Relaxed structures from a DFT study of an ordered monolayer of the aminosilane C15H36N2Si (O-H* + R-SiMe2(NMe2) → O-SiMe2R* + HNMe2, R = 11-aminoundecyl) on hydroxylated α-Al2O3(0001), with 15.3 bridging OH per nm²

They can include metastable forms, forms that only their symmetry keeps from distorting, and reference structures, such as a clean host or a free molecule. Many lattices were held, and may come from another functional. Learned potentials proposed many of the starting structures, and made any amorphous part.

A slab (28 Al, 26 C, 70 H, 2 N, 48 O and 2 Si atoms), relaxed in rev-vdW-DF2 with the first 20 atoms held:
176
Lattice="-8.9827 3.1117 0 -2.6948 -7.7793 0 0 0 48" pbc="T T F"
Al -3.592 -3.111 1
Al -8.084 -1.556 1
Al 0.001 0 1
Al -4.49 1.556 1
O -4.269 -7.189 1.137
O -8.76 -5.633 1.137
O -5.887 -5.154 1.137
O -3.316 -4.77 1.137
O -10.379 -3.598 1.137
O -7.807 -3.214 1.137
O -5.167 -2.522 1.137
O -2.294 -2.043 1.137
O -9.658 -0.966 1.137
O -6.785 -0.487 1.137
O -4.214 -0.102 1.137
O -8.705 1.453 1.137
Al -1.796 -5.186 2.002
Al -6.287 -3.63 2.002
Al -2.694 -0.518 2.002
Al -7.185 1.038 2.002
Al -4.491 -5.703 2.304
Al -8.983 -4.149 2.299
Al -0.899 -2.594 2.298
Al -5.387 -1.037 2.301
O -2.908 -6.16 3.304
O -7.408 -4.598 3.295
O -4.891 -4.101 3.306
O -2.078 -3.731 3.295
O -9.382 -2.558 3.291
O -6.563 -2.177 3.301
O -3.813 -1.494 3.305
O -1.298 -1.008 3.301
O -8.301 0.07 3.294
O -5.785 0.559 3.298
O -2.98 0.929 3.297
O -7.469 2.489 3.298
Al -7.187 -6.217 4.175
Al -3.584 -3.114 4.194
Al -8.087 -1.556 4.163
Al -0.002 -0.008 4.185
Al -1.801 -5.196 4.641
Al -6.288 -3.623 4.646
Al -2.701 -0.518 4.641
Al -7.184 1.043 4.637
O -6.069 -5.273 5.468
O -3.324 -4.536 5.485
O -10.531 -3.724 5.521
O -7.811 -2.986 5.492
O -2.511 -2.135 5.534
O -9.483 -1.067 5.473
O -6.977 -0.59 5.489
O -4.224 0.084 5.518
O -1.375 0.472 5.485
O -8.695 1.682 5.515
O -5.888 2.029 5.523
O -4.986 -2.614 5.566
Al -4.482 -5.714 6.414
Al -0.915 -2.578 6.411
Al -8.951 -4.155 6.469
Al -5.429 -1.031 6.452
Al -8.135 -1.527 6.735
Al -7.158 -6.225 6.762
Al -11.647 -4.64 6.791
Al -3.627 -3.101 6.825
O -5.623 -6.658 7.633
O -3.087 -6.192 7.605
H -2.325 -5.566 7.631
O -7.559 -4.681 7.627
O -4.788 -4.256 7.636
O -2.05 -3.597 7.585
O -9.242 -2.651 7.647
O -6.61 -1.984 7.636
O -1.193 -1.062 7.621
O -8.524 0.013 7.623
O -5.632 0.444 7.642
H -6.78 -4.076 7.684
H -2.668 0.171 7.678
H -7.758 0.63 7.651
O -10.183 -5.062 7.857
O -4.016 -1.69 7.971
H -4.531 -4.679 8.476
H -1.817 -3.451 8.514
H -8.882 -2.912 8.513
H -0.955 -1.338 8.521
H -5.299 0.28 8.542
H -6.557 -1.666 8.552
Si -10.143 -5.02 9.538
Si -3.978 -1.702 9.638
H -7.071 0.312 9.786
H -3.547 0.775 9.85
H -3.476 -7.124 9.942
H -8.745 0.674 9.888
H -7.651 -4.943 10.007
H -2.188 -5.931 10.101
H -6.217 -2.868 10.089
H -8.378 -3.332 10.248
H -1.9 -3.174 10.239
C -7.769 1.031 10.248
C -2.446 -6.985 10.301
H -4.971 -4.926 10.282
C -8.552 -4.419 10.342
H -1.566 -1.413 10.337
C -4.194 0.037 10.35
H -5.219 0.436 10.39
C -2.34 -2.187 10.455
C -5.24 -2.777 10.592
C -4.787 -4.171 11.07
H -3.697 -4.19 11.247
H -8.698 -4.594 11.424
H -11.404 -4.02 11.395
H -3.88 -0.043 11.405
H -5.433 -2.156 11.494
H -2.57 -2.212 11.536
H -7.689 -1.284 11.466
C -7.722 0.845 11.773
H -9.278 -0.648 11.891
H -4.666 -6.622 11.97
C -8.2 -0.564 12.135
H -6.549 -4.817 12.16
H -6.694 0.999 12.154
H -8.353 1.596 12.289
C -5.473 -4.667 12.352
C -4.85 -5.975 12.846
H -8.15 -3.072 12.956
H -5.402 -3.886 13.136
H -2.047 -0.83 13.218
H -3.849 -5.77 13.276
H -4.001 0.839 13.419
H -9.637 -2.414 13.641
C -7.982 -1.022 13.575
C -8.536 -2.435 13.773
H -6.897 -1.013 13.805
C -2.992 1.006 13.846
H -2.317 -3.134 14.233
C -2.35 -0.347 14.169
H -8.349 -5.105 14.311
H -8.455 -0.317 14.286
H -4.193 -1.457 14.395
H -1.407 -0.184 14.728
H -5.845 -6.194 14.775
C -3.244 -1.31 14.95
H -9.83 -4.519 15.076
C -8.194 -3.102 15.102
C -8.726 -4.532 15.181
H -7.093 -3.12 15.225
C -2.59 -2.67 15.203
H -2.515 -5.472 15.355
H -4.408 -3.821 15.448
H -5.808 0.561 15.557
H -1.634 -2.517 15.744
H -8.591 -2.506 15.945
H -3.524 -0.855 15.919
C -3.468 -3.634 16.005
C -2.776 -4.965 16.306
C -8.345 -5.266 16.466
H -7.25 1.057 16.45
C -6.143 1.067 16.484
H -2.69 -7.654 16.593
H -4.599 -6.076 16.648
H -7.241 -5.256 16.573
H -5.891 -1.643 16.708
H -1.821 -4.783 16.832
H -3.761 -3.151 16.956
C -3.625 -5.904 17.158
H -8.753 -4.722 17.338
N -2.892 -7.143 17.457
H -7.282 -1.161 17.696
C -6.171 -1.175 17.668
H -4.553 0.244 17.711
C -5.659 0.261 17.689
H -0.762 0.013 18.04
H -3.856 -5.41 18.119
H -5.983 0.757 18.624
H -5.933 -2.93 18.727
N -5.566 -1.975 18.741
H -5.808 -1.583 19.656

A slab (28 Al, 12 H and 48 O atoms), relaxed in rev-vdW-DF2 with the first 20 atoms held:
88
Lattice="-8.9827 3.1117 0 -2.6948 -7.7793 0 0 0 48" pbc="T T F"
Al -3.592 -3.111 1
Al -8.084 -1.556 1
Al 0.001 0 1
Al -4.49 1.556 1
O -4.269 -7.189 1.137
O -8.76 -5.633 1.137
O -5.887 -5.154 1.137
O -3.316 -4.77 1.137
O -10.379 -3.598 1.137
O -7.807 -3.214 1.137
O -5.167 -2.522 1.137
O -2.294 -2.043 1.137
O -9.658 -0.966 1.137
O -6.785 -0.487 1.137
O -4.214 -0.102 1.137
O -8.705 1.453 1.137
Al -1.796 -5.186 2.002
Al -6.287 -3.63 2.002
Al -2.694 -0.518 2.002
Al -7.185 1.038 2.002
Al -4.491 -5.704 2.3
Al -8.981 -4.149 2.3
Al -0.898 -2.594 2.301
Al -5.388 -1.036 2.3
O -2.912 -6.16 3.3
O -7.406 -4.6 3.298
O -4.889 -4.111 3.294
O -2.078 -3.735 3.299
O -9.381 -2.556 3.298
O -6.568 -2.177 3.295
O -3.81 -1.489 3.297
O -1.296 -1 3.299
O -8.301 0.069 3.302
O -5.785 0.558 3.298
O -2.975 0.932 3.3
O -7.467 2.49 3.303
Al -7.186 -6.222 4.185
Al -3.595 -3.111 4.18
Al -8.08 -1.556 4.179
Al 0 -0.002 4.177
Al -6.29 -3.625 4.638
Al -10.778 -2.076 4.639
Al -2.699 -0.521 4.635
Al -7.184 1.039 4.646
O -6.08 -5.263 5.491
O -3.326 -4.566 5.491
O -10.567 -3.704 5.516
O -7.807 -2.984 5.5
O -4.975 -2.634 5.5
O -2.484 -2.147 5.506
O -9.47 -1.074 5.5
O -6.955 -0.591 5.504
O -4.208 0.111 5.512
O -1.392 0.477 5.516
O -8.715 1.679 5.513
O -5.88 2.034 5.513
Al -4.506 -5.697 6.419
Al -8.97 -4.138 6.443
Al -0.911 -2.604 6.437
Al -5.364 -1.049 6.444
Al -2.691 -7.764 6.768
Al -7.191 -6.206 6.791
Al -3.599 -3.144 6.779
Al -8.084 -1.51 6.772
O -10.147 -5.137 7.635
O -4.793 -4.229 7.606
O -6.555 -2.015 7.631
O -5.641 -6.594 7.698
O -3.087 -6.223 7.671
O -7.602 -4.662 7.674
H -6.838 -4.038 7.7
O -2.052 -3.518 7.656
O -9.241 -2.624 7.656
O -4.026 -1.643 7.726
O -1.219 -1.065 7.687
O -8.488 0.034 7.662
H -2.596 0.275 7.747
O -5.614 0.431 7.682
H -7.725 0.659 7.684
H -1.824 -4.469 7.773
H -3.149 -1.236 7.874
H -3.529 -6.371 8.524
H -4.651 -4.445 8.541
H -8.903 -2.878 8.532
H -6.38 -1.754 8.548
H -0.916 -1.51 8.503
H -5.219 0.179 8.535
H -9.946 -4.914 8.556

A slab (35 Al, 26 C, 73 H, 2 N, 60 O and 2 Si atoms), relaxed in rev-vdW-DF2 with the first 25 atoms held:
198
Lattice="-9.881 7.7793 0 -2.6948 -7.7793 0 0 0 48" pbc="T T F"
Al -2.694 -7.779 1
Al -3.592 -3.111 1
Al -8.084 -1.556 1
Al -4.49 1.556 1
Al -8.982 3.112 1
O -5.887 -5.154 1.137
O -3.316 -4.77 1.137
O -7.807 -3.214 1.137
O -5.167 -2.522 1.137
O -2.294 -2.043 1.137
O -9.658 -0.966 1.137
O -6.786 -0.487 1.137
O -4.214 -0.102 1.137
O -1.574 0.59 1.137
O -11.277 1.069 1.137
O -8.705 1.453 1.137
O -6.065 2.146 1.137
O -10.557 3.702 1.137
O -7.684 4.181 1.137
O -9.604 6.121 1.137
Al -1.796 -5.186 2.002
Al -6.287 -3.63 2.002
Al -2.694 -0.518 2.002
Al -7.185 1.038 2.002
Al -8.084 5.705 2.002
Al -4.492 -5.704 2.301
Al -0.899 -2.593 2.3
Al -5.388 -1.036 2.304
Al -9.88 0.519 2.298
Al -6.285 3.632 2.298
O -2.913 -6.154 3.294
O -4.886 -4.113 3.298
O -2.079 -3.732 3.302
O -6.567 -2.175 3.298
O -3.808 -1.489 3.316
O -1.3 -1.006 3.296
O -11.062 -0.622 3.292
O -8.299 0.066 3.299
O -5.785 0.558 3.303
O -2.983 0.928 3.304
O -10.278 2.118 3.295
O -7.462 2.49 3.293
O -4.711 3.181 3.298
O -9.202 4.734 3.296
O -6.686 5.226 3.292
Al -3.594 -3.117 4.193
Al -8.081 -1.558 4.176
Al -0.006 -0.003 4.169
Al -4.49 1.562 4.192
Al -8.975 3.113 4.167
Al -6.285 -3.628 4.642
Al -7.181 1.039 4.639
Al -11.675 2.597 4.635
Al -8.089 5.71 4.633
Al -2.706 -0.526 4.656
O -3.299 -4.547 5.517
O -7.809 -2.984 5.495
O -4.972 -2.635 5.5
O -2.467 -2.165 5.543
O -9.469 -1.074 5.494
O -6.959 -0.576 5.526
O -4.242 0.116 5.542
O -1.384 0.48 5.479
O -11.461 0.957 5.482
O -8.711 1.681 5.477
O -5.881 2.032 5.52
O -3.387 2.512 5.489
O -10.388 3.604 5.522
O -7.868 4.08 5.491
O -9.603 6.341 5.497
Al -4.491 -5.707 6.41
Al -9.882 0.519 6.407
Al -6.28 3.638 6.424
Al -5.382 -1.058 6.462
Al -10.767 5.193 6.473
Al -9 3.135 6.748
Al -2.708 -7.757 6.755
Al -3.59 -3.105 6.806
Al -8.109 -1.521 6.772
Al -4.52 1.568 6.813
O -4.798 -4.22 7.599
O -6.564 -1.994 7.607
O -1.153 -1.094 7.629
O -11.045 -0.474 7.609
O -2.93 1.078 7.566
O -10.164 2.003 7.593
O -7.458 2.64 7.589
O -3.1 -6.23 7.665
H -2.312 -5.636 7.663
H -6.811 -4.036 7.675
O -4.012 -1.56 7.674
H -3.263 -0.916 7.687
O -8.507 0.017 7.674
H -7.771 0.675 7.666
O -4.894 3.133 7.684
O -9.391 4.653 7.688
O -6.544 5.122 7.67
H -8.634 5.289 7.714
O -2.12 -3.524 7.873
O -5.586 0.531 7.911
H -4.539 -4.486 8.497
H -6.385 -1.781 8.536
H -0.844 -1.349 8.514
H -10.846 -0.262 8.534
H -2.724 1.228 8.5
H -9.844 1.734 8.47
H -7.314 2.889 8.516
H -6.129 4.815 8.497
Si -2.036 -3.629 9.541
Si -5.573 0.623 9.577
H -5.084 -1.814 9.89
H -2.18 -1.15 9.903
H -9.62 3.177 9.872
H -3.823 -5.346 10.033
H -7.939 1.283 9.971
H -3.655 2.228 9.996
H -7.112 3.741 9.99
H -10.903 1.918 10.103
H -9.502 6.239 10.14
H -4.532 -3.694 10.2
H -3.132 0.514 10.184
C -3.624 -4.303 10.333
H -6.807 -1.487 10.345
C -3.955 1.229 10.342
C -10.629 2.976 10.254
C -5.774 -1.092 10.351
C -1.753 -1.993 10.471
C -6.989 1.567 10.464
C -7.018 3.059 10.86
C -10.223 6.137 10.978
H -4.916 3.552 11.112
H -0.686 0.478 11.172
H -10.611 3.144 11.344
H -3.436 -4.325 11.421
H -2.408 -2.081 11.361
H -5.487 -1.001 11.412
H -7.011 1.007 11.421
H -4.094 1.29 11.436
H -7.947 3.235 11.437
H -8.909 -2.114 11.467
H -9.83 5.304 11.591
H -10.824 0.153 11.72
C -5.842 3.544 11.71
C -0.358 -0.363 11.813
C -8.754 -2.839 12.293
C -11.613 0.012 12.485
H -5.671 2.826 12.537
H -6.648 -2.467 12.586
H -1.139 -0.463 12.593
H -2.361 -5.721 12.661
H -8.017 -0.284 12.81
H -6.996 4.958 12.884
H -11.266 -0.817 13.131
H -9.72 1.952 13.071
C -7.585 -2.372 13.163
C -11.767 1.294 13.304
H -5.656 -0.329 13.612
C -7.739 -0.935 13.662
H -11.158 3.925 13.74
C -10.477 1.873 13.877
H -7.474 -3.058 14.024
H -2.608 -6.666 14.125
H -7.121 1.693 14.117
H -8.687 3.975 14.201
C -6.492 -0.363 14.34
H -8.59 -0.872 14.367
C -10.699 3.255 14.496
H -10.045 1.191 14.633
H -4.704 1.784 14.762
C -6.732 1.032 14.917
H -10.097 5.955 14.901
C -9.422 3.898 15.027
H -6.161 -1.045 15.147
H -11.441 3.175 15.315
H -7.623 6 15.286
H -6.245 3.695 15.378
C -5.491 1.679 15.535
C -9.629 5.282 15.646
H -7.537 0.968 15.674
H -8.961 3.229 15.777
H -6.468 -3.992 15.947
H -11.603 0.188 16.147
C -8.316 5.885 16.14
C -5.791 3.046 16.151
H -5.069 1.008 16.309
H -7.938 -2.096 16.502
H -10.347 5.204 16.486
C -7.26 -4.033 16.727
C -11.147 -0.545 16.835
H -7.829 5.179 16.838
H -6.55 2.943 16.947
N -9.813 -0.049 17.214
N -7.619 -2.709 17.26
H -4.155 3.147 17.56
H -6.8 -2.254 17.671
H -9.883 0.841 17.712
H -9.146 7.129 17.697
H -9.366 -0.717 17.852

A slab (35 Al, 26 C, 73 H, 2 N, 60 O and 2 Si atoms), relaxed in rev-vdW-DF2 with the first 25 atoms held:
198
Lattice="-9.881 7.7793 0 -2.6948 -7.7793 0 0 0 48" pbc="T T F"
Al -2.694 -7.779 1
Al -3.592 -3.111 1
Al -8.084 -1.556 1
Al -4.49 1.556 1
Al -8.982 3.112 1
O -5.887 -5.154 1.137
O -3.316 -4.77 1.137
O -7.807 -3.214 1.137
O -5.167 -2.522 1.137
O -2.294 -2.043 1.137
O -9.658 -0.966 1.137
O -6.786 -0.487 1.137
O -4.214 -0.102 1.137
O -1.574 0.59 1.137
O -11.277 1.069 1.137
O -8.705 1.453 1.137
O -6.065 2.146 1.137
O -10.557 3.702 1.137
O -7.684 4.181 1.137
O -9.604 6.121 1.137
Al -1.796 -5.186 2.002
Al -6.287 -3.63 2.002
Al -2.694 -0.518 2.002
Al -7.185 1.038 2.002
Al -8.084 5.705 2.002
Al -4.493 -5.704 2.302
Al -0.901 -2.594 2.299
Al -5.388 -1.035 2.305
Al -9.878 0.518 2.298
Al -6.285 3.631 2.298
O -2.911 -6.157 3.297
O -4.885 -4.112 3.297
O -2.08 -3.735 3.302
O -6.566 -2.173 3.297
O -3.808 -1.488 3.312
O -1.3 -1.01 3.297
O -11.065 -0.623 3.295
O -8.298 0.068 3.3
O -5.783 0.562 3.302
O -2.981 0.928 3.302
O -10.278 2.115 3.299
O -7.463 2.494 3.293
O -4.711 3.183 3.296
O -9.205 4.735 3.297
O -6.687 5.228 3.294
Al -3.596 -3.118 4.193
Al -8.079 -1.557 4.178
Al -0.009 -0.008 4.167
Al -4.488 1.568 4.194
Al -8.975 3.115 4.167
Al -1.798 -5.191 4.636
Al -6.285 -3.625 4.645
Al -7.169 1.045 4.641
Al -8.087 5.71 4.63
Al -2.71 -0.523 4.652
O -3.301 -4.556 5.52
O -7.808 -2.98 5.493
O -4.97 -2.631 5.501
O -2.478 -2.17 5.533
O -9.469 -1.065 5.49
O -6.947 -0.574 5.523
O -4.237 0.124 5.535
O -1.38 0.475 5.474
O -11.454 0.943 5.494
O -8.701 1.689 5.478
O -5.886 2.046 5.524
O -3.381 2.513 5.482
O -10.396 3.594 5.524
O -7.882 4.09 5.5
O -9.604 6.327 5.514
Al -4.492 -5.715 6.412
Al -9.856 0.52 6.385
Al -0.927 -2.605 6.463
Al -5.365 -1.039 6.476
Al -6.29 3.662 6.458
Al -0.012 0.004 6.747
Al -9.005 3.137 6.749
Al -3.614 -3.11 6.808
Al -8.056 -1.531 6.773
Al -4.522 1.587 6.809
O -4.798 -4.237 7.604
O -6.525 -2.005 7.597
O -1.172 -1.099 7.607
O -2.933 1.078 7.56
O -10.161 1.973 7.593
O -7.478 2.689 7.622
O -3.087 -6.257 7.67
H -2.313 -5.647 7.666
H -6.851 -4.001 7.705
O -9.183 -2.631 7.687
O -3.995 -1.555 7.674
H -3.24 -0.92 7.675
O -11.042 -0.543 7.661
O -8.497 0.014 7.657
H -7.764 0.675 7.679
O -4.906 3.139 7.669
O -9.483 4.618 7.714
H -7.289 5.71 7.749
H -8.889 5.384 7.832
O -2.149 -3.54 7.87
O -5.584 0.526 7.893
H -4.539 -4.492 8.505
H -6.395 -1.839 8.543
H -0.99 -1.313 8.535
H -10.911 -0.16 8.548
H -2.744 1.242 8.496
H -9.799 1.72 8.46
H -7.312 3.067 8.504
Si -2.033 -3.646 9.536
Si -5.567 0.613 9.565
H -6.468 3.748 9.822
H -5.116 -1.822 9.934
H -2.191 -1.163 9.944
H -7.876 1.45 9.905
H -9.612 3.149 9.878
H -3.828 -5.35 10.044
H -3.648 2.201 10.016
H -3.105 0.485 10.141
H -10.902 1.897 10.098
H -9.496 6.262 10.096
H -4.525 -3.694 10.209
C -10.628 2.955 10.248
C -3.62 -4.307 10.34
H -6.855 -1.475 10.299
C -5.821 -1.087 10.348
C -3.935 1.185 10.327
C -6.919 1.655 10.42
C -1.728 -2.015 10.471
C -6.771 3.165 10.715
C -10.191 6.124 10.948
H -7.758 3.563 11.024
H -0.692 0.452 11.214
H -10.617 3.123 11.338
H -3.429 -4.33 11.428
H -2.357 -2.129 11.378
H -5.585 -0.982 11.42
H -7.027 1.144 11.399
H -4.069 1.208 11.423
H -4.736 3.394 11.448
H -8.676 -2.14 11.461
H -9.768 5.282 11.527
H -10.797 0.145 11.65
C -0.319 -0.399 11.818
C -5.766 3.517 11.82
C -8.62 -2.829 12.328
C -11.555 -0.014 12.443
H -1.065 -0.537 12.626
H -2.313 -5.754 12.662
H -6.521 -2.516 12.705
H -5.876 2.811 12.667
H -7.854 -0.296 12.848
H -6.894 5.054 12.855
H -9.651 1.925 13.003
H -11.173 -0.845 13.066
C -7.478 -2.387 13.244
C -11.693 1.258 13.281
C -7.613 -0.94 13.716
H -5.53 -0.333 13.699
H -11.082 3.893 13.694
C -10.391 1.844 13.823
H -2.507 -6.717 14.121
H -7.42 -3.063 14.117
H -8.604 3.958 14.129
H -7.031 1.666 14.227
H -8.48 -0.85 14.398
C -6.374 -0.381 14.417
C -10.61 3.226 14.445
H -9.942 1.166 14.572
H -10.006 5.934 14.839
H -4.608 1.772 14.856
C -6.626 1.003 15.016
C -9.331 3.876 14.962
H -10.227 -1.801 15.247
H -6.049 -1.076 15.217
H -11.342 3.142 15.273
H -6.16 3.67 15.457
C -5.392 1.662 15.631
C -9.543 5.257 15.585
H -8.859 3.209 15.708
H -7.426 0.919 15.776
H -6.384 -4.006 16.046
H -11.514 0.166 16.103
C -8.235 5.86 16.093
C -5.706 3.029 16.237
H -4.963 0.999 16.408
H -10.266 5.177 16.418
H -7.855 -2.102 16.546
C -7.185 -4.036 16.817
C -11.074 -0.575 16.794
H -7.756 5.151 16.793
H -6.471 2.926 17.028
N -9.747 -0.087 17.204
N -7.555 -2.703 17.32
H -9.091 7.096 17.64
H -6.744 -2.244 17.742
H -9.824 0.799 17.709
H -4.09 3.161 17.665
H -9.314 -0.763 17.842

A slab (35 Al, 26 C, 73 H, 2 N, 60 O and 2 Si atoms), relaxed in rev-vdW-DF2 with the first 25 atoms held:
198
Lattice="-9.881 7.7793 0 -2.6948 -7.7793 0 0 0 48" pbc="T T F"
Al -2.694 -7.779 1
Al -3.592 -3.111 1
Al -8.084 -1.556 1
Al -4.49 1.556 1
Al -8.982 3.112 1
O -5.887 -5.154 1.137
O -3.316 -4.77 1.137
O -7.807 -3.214 1.137
O -5.167 -2.522 1.137
O -2.294 -2.043 1.137
O -9.658 -0.966 1.137
O -6.786 -0.487 1.137
O -4.214 -0.102 1.137
O -1.574 0.59 1.137
O -11.277 1.069 1.137
O -8.705 1.453 1.137
O -6.065 2.146 1.137
O -10.557 3.702 1.137
O -7.684 4.181 1.137
O -9.604 6.121 1.137
Al -1.796 -5.186 2.002
Al -6.287 -3.63 2.002
Al -2.694 -0.518 2.002
Al -7.185 1.038 2.002
Al -8.084 5.705 2.002
Al -4.49 -5.706 2.302
Al -0.898 -2.592 2.299
Al -5.388 -1.034 2.301
Al -9.882 0.518 2.302
Al -6.287 3.631 2.3
O -2.906 -6.161 3.302
O -4.889 -4.112 3.289
O -2.077 -3.738 3.286
O -6.569 -2.173 3.294
O -3.813 -1.483 3.298
O -1.294 -1.001 3.293
O -11.06 -0.62 3.303
O -8.301 0.066 3.307
O -5.788 0.558 3.304
O -2.981 0.932 3.303
O -10.278 2.107 3.3
O -7.466 2.489 3.298
O -4.713 3.18 3.301
O -9.199 4.737 3.297
O -6.686 5.231 3.3
Al -3.589 -3.113 4.164
Al -8.078 -1.556 4.178
Al -0.004 -0.007 4.186
Al -4.493 1.559 4.194
Al -8.98 3.112 4.174
Al -6.288 -3.627 4.635
Al -2.703 -0.518 4.644
Al -7.189 1.039 4.647
Al -11.672 2.585 4.64
Al -8.082 5.712 4.641
O -3.314 -4.555 5.486
O -7.812 -2.975 5.484
O -4.984 -2.635 5.49
O -2.471 -2.165 5.468
O -9.492 -1.059 5.533
O -6.958 -0.577 5.534
O -4.23 0.126 5.535
O -1.385 0.482 5.486
O -11.458 0.951 5.538
O -8.708 1.676 5.505
O -5.884 2.025 5.527
O -3.382 2.519 5.494
O -10.367 3.597 5.487
O -7.862 4.073 5.494
O -9.589 6.347 5.519
Al -4.493 -5.704 6.412
Al -6.276 3.635 6.42
Al -10.776 5.182 6.419
Al -5.372 -1.048 6.47
Al -9.888 0.532 6.477
Al -3.602 -3.108 6.742
Al -2.718 -7.758 6.795
Al -8.104 -1.521 6.767
Al -4.511 1.572 6.814
Al -8.992 3.139 6.76
O -4.748 -4.208 7.649
O -2.063 -3.59 7.615
O -6.561 -2.006 7.621
O -3.981 -1.581 7.614
O -1.22 -1.11 7.582
H -3.22 -0.953 7.643
O -2.934 1.111 7.609
O -10.151 2.032 7.619
O -7.453 2.636 7.635
O -4.893 3.146 7.646
O -6.569 5.121 7.618
O -3.128 -6.209 7.677
H -2.357 -5.591 7.685
H -6.822 -4.01 7.657
O -8.517 0.003 7.69
H -7.795 0.677 7.708
O -9.392 4.665 7.675
H -8.614 5.271 7.683
O -11.146 -0.381 7.88
O -5.521 0.47 7.902
H -4.344 -4.514 8.481
H -1.911 -3.33 8.538
H -0.968 -1.342 8.49
H -2.718 1.348 8.525
H -9.9 1.805 8.53
H -6.245 4.853 8.496
H -6.415 -1.797 8.557
H -7.309 2.918 8.553
Si -11.167 -0.405 9.552
Si -5.304 0.382 9.563
H -6.006 -4.718 9.723
H -2.918 -0.487 9.791
H -8.965 -1.62 9.939
H -7.751 -0.075 9.939
H -11.409 2.094 9.881
H -10.42 5.766 10.047
H -4.117 -1.741 10.119
H -5.689 2.853 10.077
H -7.715 5.105 10.143
C -3.898 -0.671 10.245
H -1.048 -0.285 10.246
H -8.859 1.851 10.175
C -9.994 -1.664 10.303
H -6.787 -1.523 10.34
C -10.095 6.783 10.335
C -6.805 -0.417 10.369
C -10.958 1.27 10.462
C -5.063 2.036 10.477
C -3.615 2.523 10.638
H -2.93 1.658 10.747
C -9.575 1.661 11.001
H -4.154 -3.68 11.108
H -3.821 -0.451 11.327
H -11.628 1.152 11.338
H -9.968 -1.49 11.391
H -6.792 -0.156 11.442
H -9.974 3.76 11.382
H -9.859 6.709 11.411
H -5.46 1.81 11.488
H -9.146 0.806 11.555
H -7.498 3.344 11.596
H -6.65 -3.4 11.704
C -6.081 -4.341 11.844
C -9.58 2.879 11.927
C -4.603 -4.013 12.066
H -2.535 -2.227 12.245
H -4.055 -4.935 12.348
C -8.18 3.19 12.455
H -8.831 -2.818 12.666
H -5.003 -2.049 12.844
H -10.27 2.706 12.774
H -3.803 2.968 12.757
H -8.646 5.252 12.89
H -7.784 2.303 12.988
C -4.381 -2.924 13.116
H -1.113 -0.377 13.094
C -2.928 -2.468 13.251
C -8.099 4.415 13.366
H -7.412 -0.962 13.461
H -2.294 -3.288 13.638
C -6.658 4.849 13.635
H -3.503 -0.46 13.807
H -2.316 -6.241 13.875
H -9.861 -0.843 13.905
H -4.768 -3.271 14.095
C -2.784 -1.233 14.144
C -1.379 -0.631 14.137
H -5.983 1.056 14.167
H -6.105 4.055 14.169
H -8.634 4.214 14.314
C -9.236 -1.613 14.403
H -0.644 -1.392 14.465
C -7.798 -1.104 14.489
H -1.988 1.375 14.668
C -2.538 -6.535 14.918
H -7.154 -1.88 14.945
H -8.356 0.954 14.857
C -1.239 0.626 14.996
H -3.079 -1.488 15.183
H -11.663 0.481 15.192
C -6.231 0.772 15.207
C -7.649 0.205 15.265
H -9.656 -1.731 15.422
H -3.09 -4.538 15.526
H -5.507 -0.016 15.492
N -10.897 3.03 15.659
C -2.362 -5.317 15.818
N -4.695 2.569 15.892
H -6.777 2.759 15.852
H -10.188 2.353 15.957
H -1.479 0.382 16.05
H -3.966 1.882 16.104
C -6.028 1.986 16.105
H -10.777 3.861 16.243
H -7.944 0.04 16.32
H -4.54 3.37 16.507
H -2.604 -5.604 16.864
H -6.221 1.69 17.16
